DFT results

cubic InCuIrHf in F-43m, cubic by PET-OMAD-S (machine-learned potential) => formation energy per atom -0.42 eV/atom
NiSnF6 in R-3, at 2.5 GPa by HSE06 => total magnetic moment per atom 0.25 μB per atom
NiAs-type CuSn, biaxial ε<sub>∥</sub> = +1%, (0001) plane by PET-MAD-S 1.6 (machine-learned potential) => lowest q = 0 optical phonon frequency ν<sub>opt</sub> (minus sign if imaginary) 97.40 cm⁻¹
Sn3TeSe8 in R-3m, +1.5% shear strain between [11-20] and [0001] by r2SCAN+D3(BJ) => density of states N(E) averaged over approximately E<sub>F</sub> ± 0.4 eV 0.115 states/eV per atom, strain energy 0.150 meV per atom, stress in shear 0.122 GPa
rhombohedral ordered HgSe<sub>0.6</sub>Te<sub>0.4</sub> in R3m, rhombohedral by r2SCAN => formation energy per atom -0.22 eV/atom
orthorhombic Al<sub>3</sub>CuTiPt in Pmm2, orthorhombic by r2SCAN+SOC => mean atomic volume 16.9 Å^3/atom
tetragonal ZnAgY<sub>4</sub> in P4/mmm, tetragonal by r2SCAN => formation energy per atom -0.22 eV/atom
orthorhombic Bi<sub>3</sub>Ba<sub>2</sub> in Immm, orthorhombic, biaxial ε<sub>∥</sub> = -1%, (001) plane by r2SCAN => longest Ba–neighbour distance in the first coordination sphere 3.705 Å, (001) out-of-plane strain 0.462 %
cubic PbMg<sub>2</sub>O<sub>4</sub> in Fd-3m, cubic by PBEsol => formation energy per atom -1.97 eV/atom
cubic KTO in Pm-3m, cubic, biaxial ε<sub>∥</sub> = +1.5%, (110) plane by WC => strain energy 7.067 meV per atom, average of the two in-plane principal stresses (tension taken as positive) 5.867 GPa
monoclinic Ga<sub>2</sub>AlLa<sub>3</sub>Sr<sub>3</sub>Si<sub>3</sub> in C2, monoclinic by PBEsol (remark: without LO-TO splitting) => highest Γ-point phonon frequency 329 cm⁻¹
orthorhombic PtMo<sub>3</sub>Nb<sub>4</sub> in Pmmm, orthorhombic by LDA => theoretical bandgap energy 0.00 eV
Cs2TiF6 in P-3m1, on the lattice of Cs2HfF6 by PBEsol (remark: doubtful: two programs disagree under PBEsol) => static ε<sub>r</sub> 11.5
hexagonal CuNiLaSi in P6<sub>3</sub>mc, hexagonal by PET-OMat-S (machine-learned potential) => bulk modulus B<sub>0</sub> 94 GPa
monoclinic MgBa<sub>2</sub>B<sub>2</sub>S<sub>6</sub> in C2/m, monoclinic by TASK => conduction-band effective mass 0.79 m₀
orthorhombic lutetium tantalate in Cmc2<sub>1</sub>, orthorhombic by SevenNet-l3i5 (machine-learned potential) => lowest q = 0 optical phonon frequency ν<sub>opt</sub> (minus sign if imaginary) 64.59 cm⁻¹